First-principles data

Compound	Case	Theory	Remark	Core-level Al 2p3/2 binding energy (from the vacuum level of the adsorbate-free surface, calibrated to one measured line) [eV]
pristine am-Al2O3 surface	surface Al atom (bonded to 4 O; 2.4 Å below the adsorbate-free surface's top heavy atom) beside reacted HfCl4 (split into Cl3Hf (on Al and O) and Cl (on Al)), surface concentration Γ = 0.90 nm⁻²	PBEsol ΔSCF on r2SCAN+rVV10 geometries	its lab check passed, but had no case like this; one small patch, and a learned potential made the glass; its calibration, in a metal, may not carry over; other products may be lower	80.18